Calculated properties

r²SCAN+rVV10 predicts that Rb4Sc3PaSe8 in R-3m has a shortest Sc–Se distance of 2.77 Å, a shortest Pa–Se distance of 2.87 Å and a shortest Rb–Se distance of 3.31 Å. r2SCAN meta-GGA gives orthorhombic ordered Ba0.5Ca0.5Ag5 in Pmmm, No. 47 a plasma energy ħω_p of 5.10 eV, an rms Fermi velocity ⟨v_F²⟩^(1/2) of 7.72 ×10⁵ m/s, a ρ·λ of 15.6 ×10⁻¹⁶ Ω m², a lowest Drude plasma frequency of 4.20 eV, a maximum plasma energy ħω_p of 6.53 eV and a ρ0λ along the best axis of 10.6 ×10⁻¹⁶ Ω m². r2SCAN meta-GGA predicts that monoclinic scandium aluminate (ScAlO3) in P21/m, No. 11 has a conduction-band density-of-states effective mass of 4.3 m0, an effective density of states at the conduction band edge at 300 K of 2.2e+20 cm^-3, an energy distance from the lowest conduction band to the next of 0.10 eV, an effective mass of holes of 2.9 m0, a density of states effective mass of holes of 7.4 m0 and an effective density of states in the valence band at 300 K of 5e+20 cm^-3. r2SCAN meta-GGA predicts that orthorhombic Sn2PtLa in Cmcm, No. 63 has an imaginary part of the interband dielectric function at 0.5 eV of 39, an imaginary part of the interband dielectric function at 0.75 eV of 22, an imaginary part of the interband dielectric function at 1 eV of 18, an imaginary part of the interband dielectric function at 1.25 eV of 20, an imaginary part of the interband dielectric function at 1.5 eV of 21 and an imaginary part of the interband dielectric function at 2 eV of 17. r2SCAN meta-GGA gives La2Co2Sn2C in C2/m a L* (CIELAB colour) of 73, an a* value of 0.00, a b* of 2 and a CIELAB chroma C* of 2. r2SCAN meta-GGA predicts that MnPd3Al2 in P4/mmm has a per-atom electron population of the occupied Mn(3d) states of 5.4, an occupied Mn 3d band center relative to the Fermi level of -3.69 eV, a per-atom electron population of the occupied Pd(4d) states of 9.4, an occupied Pd 4d band center relative to the Fermi level of -3.98 eV, a per-atom electron population of the occupied Al(3p) states of 2.2 and an occupied Al 3p band center relative to the Fermi level of -4.28 eV. r2SCAN meta-GGA predicts that tetragonal Sn3InAg4Sr2 in P-4m2, No. 115 has a DOS at the Fermi level (SOC included) of 0.41 per eV per atom. r2SCAN meta-GGA gives orthorhombic MnCaN2 in Pnma, No. 62 a bulk elastic modulus of 94 GPa. r2SCAN meta-GGA gives cubic IrCoTiSc in F-43m, No. 216 a L* (CIELAB colour) of 78, an a* value of -2, a b* of 0.00 and a CIELAB chroma C* of 2. r²SCAN+rVV10 gives trigonal ThInCsCl6 in P-31c, No. 163 a formation energy per atom of -2.15 eV per atom. r2SCAN meta-GGA predicts that Mg2Pd4InSb in R-3m has a bulk elastic modulus of 121 GPa. r²SCAN+rVV10 gives Cs2ZnGeTe4 in I-42m a mn* parallel to the (001) plane of 0.39 m0 and an electron effective mass along [001] of 0.60 m0.